Calculated properties

Within HSE06 ΔSCF on r²SCAN+rVV10 geometries, a Cl atom (in AlCl; bonded to Al) of the adsorbed product of the step O-H* + O-AlMeCl* → (O)2AlCl* + CH4 (earlier: AlMe2Cl monomer binds at O-H and loses Me as CH4) on hydroxyl-terminated α-Al<sub>2</sub>O<sub>3</sub>(0001) at a bridging OH coverage of 15.3 nm⁻² (surface concentration Γ = 0.73 nm⁻²) (remark: not checked against measurements; the product may have lower forms) is found to have a core-level Cl 2p3/2 binding-energy shift (relative to Cl bonded to Al in gaseous AlMe2Cl) of -2.13 eV.
Within r²SCAN ΔSCF on r²SCAN+rVV10 geometries, a Cl atom (in Cl4H5HfN3Ta; bonded to Ta; Cl-Ta 2.42 Å; one of 3 alike) of the adsorbed product of the step Hf-N-H* + TaCl5 → Hf-N-TaCl4* + HCl (earlier: HfCl4 binds at N-H and loses Cl as HCl, then NH3 replaces the grafted group's Cl with NH2, releasing HCl (three times)) on β-Si<sub>3</sub>N<sub>4</sub>(0001) (6.0 NH<sub>2</sub>/nm², 6.0 NH/nm²) (surface concentration Γ = 0.67 nm⁻²) (remark: not checked against measurements; the product may have lower forms) is found to have a Cl 2p3/2 XPS chemical shift from gas-phase TaCl<sub>5</sub> (reference averaged over its chemically distinct Cl atoms bonded to Ta) of -4.00 eV, an initial-state part of the Cl 2p3/2 shift (relative to Cl bonded to Ta in gaseous TaCl5, the mean over its unlike such atoms) of -3.15 eV and a final-state (screening) part of the Cl 2p3/2 shift (relative to Cl bonded to Ta in gaseous TaCl5, the mean over its unlike such atoms) of -0.85 eV.
Within r²SCAN ΔSCF on r²SCAN+rVV10 geometries, a Cl atom (bonded to 3 Mo of the surface; one of 2 alike) of reacted TaCl5 (split into Cl3Ta (on Mo) and 2 × Cl (on Mo)) on bare Mo(110) (coverage 0.89 per nm²) (remark: not checked against measurements; other products may be lower) is found to have a chemical shift ΔE<sub>b</sub> of the Cl 2p3/2 photoelectron line against its mean position for the different Ta-bonded Cl atoms in TaCl<sub>5</sub> vapour, on adding the substrate's work function before adsorption of -1.90 eV, an initial-state part of the Cl 2p3/2 shift (relative to Cl bonded to Ta in gaseous TaCl5, the mean over its unlike such atoms, after adding the adsorbate-free surface's work function) of 0.72 eV and a final-state (screening) part of the Cl 2p3/2 shift (relative to Cl bonded to Ta in gaseous TaCl5, the mean over its unlike such atoms, after adding the adsorbate-free surface's work function) of -2.62 eV.
A Cl atom (bonded to Hf of the surface) of reacted SiCl4 (split into Cl3Si (on O) and Cl (on Hf)) on non-crystalline HfO<sub>2</sub> carrying 6.7 OH per nm² of surface (surface concentration Γ = 0.84 nm⁻²) was studied in PBEsol ΔSCF on r²SCAN+rVV10 geometries (remark: not checked against measurements; one small patch, and a learned potential made the glass; other products may be lower), where its Cl 2p3/2 CLS vs. Si-bonded Cl in gas-phase SiCl<sub>4</sub> equals -4.47 eV.